HSEsol run on Cs2TeI6 in Fm-3m, at 0.5 GPa finished: calculated smallest direct gap = 2.195 eV
GGA-PBE run on fluorite-type strontium dichloride, ε_biax = -1% in the (110) plane finished: calculated smallest direct gap = 5.446 eV; vs expt.: unstrained SrCl2 (Fm-3m): band gap 7.5 eV
HSE06 run on zincblende aluminum monophosphide in F-43m, no. 216, under +1.2% shear between [110] and [001] finished: calculated smallest direct gap = 4.146 eV; vs expt.: unstrained AlP (zincblende, F-43m): smallest direct gap 3.62 eV (298 K)
PBE0@PBE run on zincblende zinc monoselenide in F-43m, no. 216, (001) plane strained biaxially by +2.25%, remaining dimensions unchanged finished: calculated smallest direct gap = 2.853 eV; vs expt.: unstrained ZnSe (cubic, F-43m): band gap 2.8 eV